DFT results

Q: What does PET-OMat-S (machine-learned potential) give for a Ru substitutional on Fe (Ru(Fe)) in Mn2FeNi (space group P4/mmm) (1 in every 8 substituted)?
A: The substitution energy is -0.12 eV.

Task: estimate the DFT (PBEsol) result for a Pb substitutional on Al (Pb(Al)) (site 1 of 2) in InAl2P3 (space group R3) (1 in every 16 substituted) (remark: doubtful).
Answer: substitution energy 2.55 eV

Task: estimate the SevenNet-l3i5+D3(BJ) (machine-learned potential) result for a Cu substitutional on Zn (Cu(Zn)) in ordered Rb2Cd0.5Zn0.5Sn (space group C2/m) (1 in every 4 substituted).
Answer: substitution energy 0.76 eV

Task: estimate the DFT (PBEsol) result for a Hf substitutional on Ga (Hf(Ga)) in rock-salt gallium mononitride (1 in every 27 substituted).
Answer: substitution energy -3.03 eV

Task: estimate the MACE-MPA-0 (machine-learned potential) result for a vanadium substitutional on Mo (site 3 of 4) in TaMo4Se10 (space group P1) (1 in every 8 substituted) (remark: doubtful: it includes the strain energy of another functional's geometry).
Answer: substitution energy -0.07 eV

Task: estimate the DFT (r2SCAN) result for Bi substituting for Te in USbTe (space group P4/nmm) (1 in 8) (remark: doubtful: it includes the strain energy of another functional's geometry).
Answer: substitution energy 1.82 eV

Task: estimate the hybrid DFT (HSE06) result for a Sb substitutional on Ta (Sb(Ta)) in tantalum monoarsenide (TaAs) (space group I4_1md) (1 in every 18 substituted).
Answer: substitution energy 4.79 eV

Task: estimate the r2SCAN+rVV10 result for an Y substitutional on La (Y(La)) (3-fold site) in La5Pt2Sn (space group Fmmm) (1 in every 20 substituted).
Answer: substitution energy -0.06 eV

Q: What does DFT (PBEsol) give for a W substitutional on Ta (W(Ta)) in Ta2Co (space group I4/mcm) (1 in every 16 substituted)?
A: The substitution energy is 0.34 eV.

Task: estimate the BEEF-vdW result for a Ta substitutional on Nb (Ta(Nb)) (12-fold site) in Nb5As4 (space group I4/m) (1 in every 15 substituted).
Answer: substitution energy 0.10 eV

Q: What does DFT (LDA) give for a Zn substitutional on Mg (Zn(Mg)) (5-fold site) in Mg5Si3 (space group I4/mcm) (1 in every 40 substituted) (remark: doubtful: it includes the strain energy of another functional's geometry)?
A: The substitution energy is 0.34 eV.

Task: estimate the DFT (r2SCAN) result for a Bi substitutional on Zr (Bi(Zr)) (6-fold site) in Zr3AlC2 MAX phase (space group P6_3/mmc) (1 in every 18 substituted).
Answer: substitution energy 7.52 eV

Q: What does r2SCAN+D4 give for an As substitutional on N (As(N)) (site 2 of 2) in LiCaGaN2 (space group P2_1/c) (1 in every 16 substituted)?
A: The substitution energy is 2.30 eV.

Task: estimate the PET-MAD-S 1.6 (machine-learned potential) result for a Pb substitutional on Bi (Pb(Bi)) (site 3 of 4) in ScBi4SbTe9 (space group Cm) (1 in every 12 substituted) (remark: doubtful: it includes the strain energy of another functional's geometry).
Answer: substitution energy -0.24 eV

Q: What does DFT (PBEsol) give for a Co substitutional on Cu (Co(Cu)) in 2H-YCuO2 (space group P6_3/mmc) (1 in every 8 substituted)?
A: The substitution energy is 0.99 eV.

Q: What does r2SCAN+SOC give for a Lu substitutional on Ti (Lu(Ti)) (8-fold site) in hexagonal pentatitanium trisilicide (1 in every 20 substituted)?
A: The substitution energy is 1.63 eV.

Q: What does AM05 give for a Pb substitutional on Ge (Pb(Ge)) in LaPtGeSi (space group P2_1/m) (1 in every 8 substituted) (remark: doubtful: it includes the strain energy of another functional's geometry)?
A: The substitution energy is 1.19 eV.

Q: What does GAM give for a B substitutional on C (B(C)) (5-fold site) in Ti2Al2Hf2C5 (space group R-3m) (1 in every 15 substituted) (remark: doubtful: it includes the strain energy of another functional's geometry)?
A: The substitution energy is 1.42 eV.

Q: What does DFT (r2SCAN) give for Y substituting for Ca in Sr4CaO5 (space group I4/m) (1 in 4)?
A: The substitution energy is 0.21 eV.

Q: What does hybrid DFT (HSE06) give for an Y substitutional on Nb (Y(Nb)) in niobium hemicarbide (Nb2C) (space group P-3m1) (1 in every 18 substituted)?
A: The substitution energy is 1.94 eV.

Q: What does DFT (r2SCAN) give for a Cu substitutional on Co (Cu(Co)) in YTi2Co2 (space group I4/mmm) (1 in every 10 substituted)?
A: The substitution energy is 0.38 eV.

Task: estimate the DFT (PBEsol) result for a Co substitutional on Al (Co(Al)) in gamma titanium monoaluminide (1 in every 16 substituted).
Answer: substitution energy 0.47 eV

Task: estimate the DFT (r2SCAN) result for an Al substitutional on Si (Al(Si)) in ordered ZrTiGe0.5Si0.5 (space group P4mm) (1 in every 4 substituted).
Answer: substitution energy 1.62 eV

Task: estimate the r2SCAN+rVV10 result for an In substitutional on Mg (In(Mg)) in karrooite (magnesium dititanate) (1 in every 6 substituted) (remark: doubtful: it includes the strain energy of another functional's geometry).
Answer: substitution energy 3.88 eV